Calculated properties

1. amorphous HfO2 with a surface fluorine density of 6.7 nm⁻², surface Hf atom (bonded to 5 O and F, and to F of the adsorbate; 3.2 Å below the adsorbate-free surface's top heavy atom) beside reacted HF (split into F (on Hf) and H (on O)), surface coverage 0.84 nm⁻²: PBEsol ΔSCF on r²SCAN+rVV10 geometries (remark: its lab check passed, but had no case like this; one small patch, and a learned potential made the glass; the surface is metastable, as it has a lower form; other products may be lower; less sure for a transition metal in a compound) EB(Hf 4f7/2) − EB(substrate Hf 4f7/2) 0.47 eV
2. hydroxylated m-ZrO2(-111) at a bridging OH coverage of 4.5 nm⁻², Hf atom (bonded to 4 I, and to 2 O of the surface) of intact adsorbed HfI4, surface coverage 0.75 nm⁻²: HSE06 ΔSCF on r²SCAN+rVV10 geometries (remark: not checked against measurements; a bond of the surface opens; less sure for a transition metal in a compound) Hf 4f7/2 CLS relative to Hf coordinated to 4 I in an isolated HfI4 molecule -1.97 eV
3. α-cristobalite SiO2(101) with 4.9 single silanols per nm², Hf atom (in C8H19HfN2O2; bonded to 2 N and 2 O, and to 2 O of the surface) of the adsorbed product of the step O-Hf(NEtMe)3* + AcOH → O-Hf(NEtMe)2(OAc)* + HNEtMe (earlier: Hf(NEtMe)4 binds at O-H and loses NEtMe as HNEtMe), coverage 0.61 per nm²: r²SCAN ΔSCF on r²SCAN+rVV10 geometries (remark: not checked against measurements; the product may have lower forms; less sure for a transition metal in a compound) shift in Hf 4f7/2 binding energy from that of Hf with 4 N nearest neighbours in Hf(NEtMe)4 vapour 0.99 eV, initial-state contribution to the Hf 4f7/2 core-level shift relative to Hf bonded to 4 N in gaseous Hf(NEtMe)4 1.30 eV, core-hole screening contribution to the Hf 4f7/2 BE shift, referenced to Hf bonded to 4 N in gaseous tetrakis(ethylmethylamino)hafnium -0.31 eV
4. bare (0001)-oriented cobalt surface, Hf atom (bonded to 4 F, and to 2 Co of the surface) of intact adsorbed HfF4, surface coverage 1.19 nm⁻²: PBEsol ΔSCF on r²SCAN+rVV10 geometries (remark: not checked against measurements; less sure for a transition metal in a compound) EB(Hf 4f7/2) + Φ(adsorbate-free surface) − EB(Hf 4f7/2 of Hf bonded to 4 F in gas-phase HfF4) -3.65 eV